DFT results

rev-vdW-DF2 run on Zr7P4 (space group #12) finished: maximum phonon frequency without LO-TO splitting = 392 1/cm, ZPE = 0.039 eV atom⁻¹, phonon entropy at 298 K per mole of formula units = 306.0 J/(mol K)
rev-vdW-DF2 run on PdBr2 (palladium(II) bromide) (space group #15) (remark: has imaginary modes) finished: maximum phonon frequency without LO-TO splitting = 256 1/cm, ZPE = 0.024 eV atom⁻¹, phonon entropy at 298 K per mole of formula units = 128.8 J/(mol K)